Computed values

According to DFT-PBE, Co2AlBi (space group P21) (-1% uniaxial strain along [010]) has a lattice constant a of 4.924 Å, a lattice constant b of 4.915 Å, a lattice constant c of 5.003 Å, a density of 9.708 g/cm³, a mean distance to the nearest neighbour of 2.480 Å and a shortest distance from Al to its first shell of neighbours of 2.407 Å. At the HSE03 level, a freestanding sheet of MoO3 (uniaxial strain εyy = -1%, y in-plane and ⊥ shortest lattice vector) shows an ionization energy of 9.3 eV. At the optB88-vdW level, In4GaBN6 (space group Cm) shows a hole mass (harmonic mean over directions) of 0.238 m_e. According to DFT (LDA), ordered Cd0.5Hg0.5Te (space group P3m1) (remark: without LO-TO splitting) has a highest zone-center phonon of 151 cm⁻¹.